First-principles data

crystal & space group & case & theory & remark & result & experiment \\
\hline
tungsten mononitride (WN) & P6_3mc & (0001) plane strained biaxially by -3.6% & DFT (PBEsol) & - & calculated energy gap 0.00 eV & - \\
ordered Sn0.5Si1.5GeC & Cm & - & DFT (r2SCAN) & - & minimum first-shell coordination distance d_min of Si 1.894 Å; distance from Si to its farthest first-shell neighbor 2.111 Å & - \\
ordered GaAs0.6Sb0.4 & Cm & (001)-plane biaxial strain: -3.6%, cell clamped out of plane & DFT (PBEsol) & - & orientationally averaged effective hole mass (harmonic average) 0.072 mₑ; E(ε) − E(0) 32.83 meV per atom; average in-plane stress (tensile positive) -6.204 GPa & - \\
CsCl-type IrAl & - & - & r²SCAN+SOC & - & average electron speed at the Fermi level 4.875 10⁵ m/s & - \\
rutile magnesium difluoride & P4_2/mnm & under 10 GPa & DFT (r2SCAN) & - & a 4.480 Å; unit-cell edge length c 2.969 Å; crystal density 3.472 g/cm³; mean nearest-neighbour distance 1.912 Å; minimum first-shell coordination distance d_min of Mg 1.912 Å; distance from Mg to its farthest first-shell neighbor 1.944 Å & MgF2 (P42/mnm) at ambient pressure: a = 4.621, c = 3.053 Å; MgF2 (sellaite, P42/mnm) at ambient pressure: density 3.15 g/cm³ (298 K) \\
HfPtSe2Te2 & - & nanosheet & DFT (PBEsol) & doubtful & vacuum work function 5.02 eV & - \\
Na4Fe3ZnAs4 & Pmm2 & +0.5% uniaxial strain along [100] & DFT (PBE) & - & a 3.959 Å; lattice constant b 7.924 Å; unit-cell edge length c 7.281 Å; crystal density 4.540 g/cm³; mean nearest-neighbour distance 2.630 Å; minimum first-shell coordination distance d_min of Fe 2.414 Å & - \\
ScFeCl6 & - & nanosheet, biaxial strain ε_∥ = +2% & DFT (PBEsol) & - & largest atomic spin magnetic moment 3.848 μB; E(ε) − E(0) 2.252 meV per atom; mean in-plane stress (σ_xx + σ_yy)/2 (negative in compression) 0.560 N/m & - \\
GeSi5 & C2/m & - & Tersoff (force field) & - & cell volume per atom 20.4 Å^3/atom & - \\
In2B2AsSb3 & Pmm2 & - & PET-OMat-S (machine-learned potential) & doubtful: it relaxed to a cell whose proportions differ from the given one's by over 8% & bulk modulus K 52 GPa & - \\
NaTl-type LiZn & Fd-3m & - & PET-OMAD-S (machine-learned potential) & - & heat of formation -0.20 eV atom⁻¹ & - \\
rock-salt lanthanum monoarsenide & Fm-3m & under uniaxial strain of +1.5% in the [110] direction & PBE+D3(BJ) & doubtful & DOS within ~0.2 eV of E_F 0.103 states/eV per atom & - \\